Within r²SCAN+rVV10, DyH2I (0001) [R-3m, No. 166] (remark: 4f levels left out) is found to have a semilocal electron affinity χ = E_vac − EC of 3.28 eV and a semilocal IP of 5.15 eV.